Formula; Symmetry; Functional; Bulk modulus [GPa]
C₉H₁₂N₂O₂S; P2₁; r²SCAN+rVV10; 13
La₂IrPd₃Ge₄; P4mm; DFT-r2SCAN; 127
CoRh₆Ir; P4/mmm; DFT-r2SCAN; 275
Mg₃Zn₂Ga₉; Immm; DFT-r2SCAN; 63
Sc₂MnGeC; P4/mmm; DFT-r2SCAN; 109
ZrRh₆Ge₄; P-6m2; DFT-r2SCAN; 210
Dy₂CdGe₂; P4/mbm; DFT-r2SCAN; 82
SrPdSn6; Amm2; DFT-r2SCAN; 45
PtSnSe₄; C2/m; r²SCAN+rVV10; 43
half-Heusler FeTiTe; -; DFT-r2SCAN; 157
TiVSi; I4/mmm; DFT-r2SCAN; 167
MgAl2TiO6; R3; DFT-r2SCAN; 218
CrNiAl₂; P4/mmm; DFT-r2SCAN; 125
SrMg₅Sb₄; P-3m1; r²SCAN+rVV10; 45
Mg₃Rh; P6₃cm; DFT-r2SCAN; 71
RhIr₃ZnB₃; Pmmm; DFT-r2SCAN; 263